Simulation summary

According to HSE06 on r²SCAN geometries, an O atom (bonded to 2 Ga and 1 Zn; 3.70 Å from the defect) at interstitial H (charge +1; as a hydroxyl; nearest metals Ga at 2.4 Å, Ga at 2.4 Å, Ga at 2.6 Å, Zn at 2.7 Å and Zn at 3.1 Å) in amorphous Ga-Zn-O with Ga:Zn = 5:1 (remark: such values missed their lab check; a learned potential made the glass) has a ¹⁷O NMR quadrupolar coupling parameter C_Q of 3.85 MHz.